DFT results

DFT-r2SCAN gives monoclinic Rb2KEuF6 in #14 a Rb 4p orbital occupancy per atom of 6.0, a centroid of the occupied Rb 4p PDOS (E_VBM = 0) of -8.72 eV, a K 3p orbital occupancy per atom of 6.0, a centroid of the occupied K 3p PDOS (E_VBM = 0) of -10.91 eV, a Eu 5d orbital occupancy per atom of 1.0 and a centroid of the occupied Eu 5d PDOS (E_VBM = 0) of -3.05 eV.
r2SCAN+rVV10 gives C10H13N3O7 in P21 a C 2p orbital occupancy per atom of 2.7, a centroid of the occupied C 2p PDOS (E_VBM = 0) of -4.77 eV, a H 1s orbital occupancy per atom of 0.6, a centroid of the occupied H 1s PDOS (E_VBM = 0) of -5.63 eV, an O 2p orbital occupancy per atom of 4.4 and a centroid of the occupied O 2p PDOS (E_VBM = 0) of -3.26 eV.
DFT-r2SCAN predicts that tetragonal Fe3Rh4Ga in #123 has a Fe 3d orbital occupancy per atom of 6.4, an occupied Fe 3d band center relative to the Fermi level of -4.05 eV, a Rh 4d orbital occupancy per atom of 8.4, an occupied Rh 4d band center relative to the Fermi level of -3.35 eV, a Ga 4s orbital occupancy per atom of 1.2 and an occupied Ga 4s band center relative to the Fermi level of -7.84 eV.
DFT-r2SCAN gives ScAg2Au8 in C2/m a Sc 3d orbital occupancy per atom of 1.9, an occupied Sc 3d band center relative to the Fermi level of -3.05 eV, an Ag 4d orbital occupancy per atom of 9.9, an occupied Ag 4d band center relative to the Fermi level of -4.57 eV, an Au 5d orbital occupancy per atom of 9.7 and an occupied Au 5d band center relative to the Fermi level of -4.54 eV.
DFT-r2SCAN gives Ir3Ga2B in Pmm2 an Ir 5d orbital occupancy per atom of 8.0, an occupied Ir 5d band center relative to the Fermi level of -3.30 eV, a Ga 4s orbital occupancy per atom of 1.0, an occupied Ga 4s band center relative to the Fermi level of -7.89 eV, a Ga 4p orbital occupancy per atom of 2.1 and an occupied Ga 4p band center relative to the Fermi level of -4.82 eV.
r2SCAN+rVV10 gives monoclinic RbAgHfTeSe2 in #11 a Rb 4p orbital occupancy per atom of 6.0, a centroid of the occupied Rb 4p PDOS (E_VBM = 0) of -12.00 eV, an Ag 4d orbital occupancy per atom of 9.8, a centroid of the occupied Ag 4d PDOS (E_VBM = 0) of -4.97 eV, a Hf 5d orbital occupancy per atom of 2.7 and a Te 5s orbital occupancy per atom of 1.8.
DFT-r2SCAN predicts that monoclinic Sr2Rh2Cu3 in #12 has a Rh 4d orbital occupancy per atom of 8.8, an occupied Rh 4d band center relative to the Fermi level of -1.99 eV, a Cu 3d orbital occupancy per atom of 9.8 and an occupied Cu 3d band center relative to the Fermi level of -2.73 eV.
DFT-r2SCAN gives tetragonal Ni3Pt in #123 a Ni 3d orbital occupancy per atom of 8.8, an occupied Ni 3d band center relative to the Fermi level of -2.20 eV, a Pt 5d orbital occupancy per atom of 9.0 and an occupied Pt 5d band center relative to the Fermi level of -3.88 eV.
r2SCAN+rVV10 gives Sr5P8 in C2/m a P 3p orbital occupancy per atom of 4.1 and a centroid of the occupied P 3p PDOS (E_VBM = 0) of -2.18 eV.
DFT-r2SCAN predicts that rhombohedral Y3Fe7Ga2 in #166 has an Y 4d orbital occupancy per atom of 2.3, an occupied Y 4d band center relative to the Fermi level of -1.83 eV, a Fe 3d orbital occupancy per atom of 6.7, an occupied Fe 3d band center relative to the Fermi level of -2.27 eV, a Ga 4s orbital occupancy per atom of 1.2 and an occupied Ga 4s band center relative to the Fermi level of -6.74 eV.
DFT-r2SCAN predicts that orthorhombic Ag4Au3Ga in #71 has an Ag 4d orbital occupancy per atom of 9.9, an occupied Ag 4d band center relative to the Fermi level of -4.77 eV, an Au 5d orbital occupancy per atom of 9.7, an occupied Au 5d band center relative to the Fermi level of -4.53 eV, a Ga 4s orbital occupancy per atom of 1.5 and an occupied Ga 4s band center relative to the Fermi level of -6.33 eV.
DFT-r2SCAN predicts that monoclinic Ni2Bi3Te in #12 has a Ni 3d orbital occupancy per atom of 8.9, an occupied Ni 3d band center relative to the Fermi level of -1.99 eV, a Bi 6s orbital occupancy per atom of 1.9, an occupied Bi 6s band center relative to the Fermi level of -10.97 eV, a Bi 6p orbital occupancy per atom of 3.1 and an occupied Bi 6p band center relative to the Fermi level of -3.07 eV.
r2SCAN+rVV10 predicts that orthorhombic Ra3SrPo4 in #65 has a Po 6p orbital occupancy per atom of 5.4 and a centroid of the occupied Po 6p PDOS (E_VBM = 0) of -1.00 eV.
DFT-r2SCAN predicts that tetragonal Hf2CoRh in #123 has a Hf 5d orbital occupancy per atom of 3.0, an occupied Hf 5d band center relative to the Fermi level of -2.88 eV, a Co 3d orbital occupancy per atom of 7.7, an occupied Co 3d band center relative to the Fermi level of -2.56 eV, a Rh 4d orbital occupancy per atom of 8.2 and an occupied Rh 4d band center relative to the Fermi level of -3.57 eV.
DFT-r2SCAN gives cubic Ca12MgAg6 in #204 an Ag 4d orbital occupancy per atom of 9.9 and an occupied Ag 4d band center relative to the Fermi level of -5.15 eV.
DFT-r2SCAN predicts that orthorhombic Sc3Al in #71 has a Sc 3d orbital occupancy per atom of 1.9, an occupied Sc 3d band center relative to the Fermi level of -1.09 eV, an Al 3p orbital occupancy per atom of 2.7 and an occupied Al 3p band center relative to the Fermi level of -2.05 eV.